Simulation summary

| compound | symmetry | case | functional | remark | result |
|---|---|---|---|---|---|
| VCo | Pm3̄m | under uniaxial strain of +3% in the [111] direction, other dimensions fixed | hybrid DFT (HSE06) | - | net moment 1.0 μB/atom |
| IrCo₄Ag | P3m1 | - | DFT-PBEsol | - | net moment 1.1 μB/atom |
| InAl6Sb7 | R3 | - | DFT (r2SCAN) | - | calculated band gap 1.5 eV |
| Al₂TeO₆ | P3̄1m | (112̄0) plane strained biaxially by -1.5% | PET-OMAD-S (machine-learned potential) | - | volume 9 Å³/atom |
| BeCu₂SiSe₄ | Pmm2 | - | rSCAN | doubtful: it includes the strain energy of another functional's geometry | energy relative to the I-42m order 36.42 meV/atom |
| MgSnB₄ | P6/mmm | - | r2SCAN+D3(BJ) | doubtful: it includes the strain energy of another functional's geometry | energy of formation 0.3 eV/atom |
| K2NaLaF6 | P4/mcc | - | hybrid DFT (HSE06) | - | calculated band gap 6.7 eV |
| thiourea (CH4N2S) phase VI | Pnma | at 4 GPa | r2SCAN+D3(BJ) | - | calculated band gap 3.2 eV |
| InMo | P4/nmm | - | DFT-PBEsol | - | volume 19 Å³/atom |
| Sc₂Ti₂O₇ | Fd3̄m | - | CHGNet 0.3.0 (machine-learned potential) | without LO-TO splitting | top optical phonon 766 cm-1 |
| GeSi₁₂C | R3m | - | MACE-MPA-0 (machine-learned potential) | - | volume 19 Å³/atom |
| UCr₂ | Imma | - | DFT-PBEsol | - | volume 14 Å³/atom |
| Ni₃Ga₂Se₂ | R3̄m | - | vdW-DF-cx | doubtful: it includes the strain energy of another functional's geometry | energy of formation -0.2 eV/atom |
| C₆H₁₈N₈O₆Se₂ | P1̄ | - | OFR2 | doubtful | hole mass (harmonic mean over directions) 8.348 m_e |
| CsVAs2O7 | C2 | +3% biaxial strain in the (010) plane | LAK | - | calculated band gap 1.3 eV |
| Cu₂CdHfSe₄ | I4̄2m | [001] axis strained uniaxially by +0.5% | DD-RSH-CAM | - | calculated band gap 2.4 eV |
| C₁₈H₁₀F₃NO₆S₄ | P1̄ | under 1 GPa pressure | rVV10 | without LO-TO splitting | top optical phonon 3143 cm-1 |
| CePdSi | P6₃/mmc | - | DFT-PBEsol | - | shear modulus (Hill average) 39.86 GPa; Young's modulus (Hill average) 106.7 GPa; elastic constant C11 204.3 GPa; elastic constant C12 117.1 GPa; elastic constant C13 80.61 GPa; elastic constant C33 107.8 GPa |
| V2AlO6 | C2/m | - | DFT (r2SCAN) | - | volume 12 Å³/atom |
| Sc₃Ni₂Ag | P4/mmm | (100) plane strained biaxially by -2.4% | PBEsol+DMFT | - | largest lasting moment of a d shell in the paramagnet 0.042 μB; largest instantaneous moment of a d shell 1.012 μB; mass enhancement of the quasiparticles 1.101 |
| C₃H₉ClSi | P2₁/m | +3% biaxial (100) strain at constant perpendicular cell length | SG4 | doubtful | hole mass (harmonic mean over directions) 2.550 m_e |
| Ag₂Cu₄Ni₃Sn₃ | P3m1 | - | DFT-PBEsol | - | lattice constant a 4.310 Å; lattice constant c 10.66 Å; density 9.706 g/cm³; mean distance to the nearest neighbour 2.555 Å |
| Fe₃Pd₃Pt₂ | Pmmm | in the unit cell of Fe₃Pd₃Ni₂ | TPSS | - | density of states within about 0.2 eV of the Fermi level 0.697 states/eV per atom; spin polarisation near the Fermi level -38.86 %; largest spin moment on one atom 3.057 μB |
| GeAt₂ | P6₃mc | - | r2SCAN+rVV10 | - | density 7.182 g/cm³; mean distance to the nearest neighbour 3.083 Å; lattice constant a 4.313 Å; lattice constant c 14.14 Å; mean distance from the Ge site to its 6 nearest neighbours 3.083 Å |